First-principles data

SevenNet-l3i5+D3(BJ) (machine-learned potential) gives C12H8AuN5O3 (C2) a formation energy of -0.01 eV per atom. DFT (r2SCAN) gives orthorhombic Ga₅Al₃NSb₇ (Pmm2, #25) a formation energy of -0.14 eV per atom. DFT (r2SCAN) predicts that monoclinic Ta₃NbN₅ (Cm, #8) has a formation energy of -1.29 eV per atom. rev-vdW-DF2 predicts that cubic KFeO₃ (Pm3̄m, #221) has a formation energy of -1.31 eV per atom.